Computed values

crystal; symmetry; case; method; result; lab value
ordered CdS0.875Se0.125; P3m1, #156; -; r2SCAN; "lowest ω_opt(Γ) (< 0 if imaginary) 19.28 cm-1; average lattice thermal conductivity at 300 K 6.920 W m⁻¹ K⁻¹; lattice thermal conductivity perpendicular to the c axis at 300 K 7.697 W m⁻¹ K⁻¹; κ_L along the c axis at 300 K 5.366 W m⁻¹ K⁻¹; isotropic average of the lattice thermal conductivity tensor at 300 K in the absence of isotopic disorder 7.162 W m⁻¹ K⁻¹"; -
tetradymite (Bi2Te2S); -; -; rVV10; formation enthalpy -0.34 eV per atom; -
Au-Sn compound AuSn2; Fm-3m, #225; -; OFR2; calculated band gap E_g 0.00 eV; AuSn2 (Pbca): band gap = 0 eV (a metal, no gap)
Pd2B; Pnnm; +1% uniaxial strain along [001]; HSE06; lowest ω_opt(Γ) (< 0 if imaginary) 96.40 cm-1; -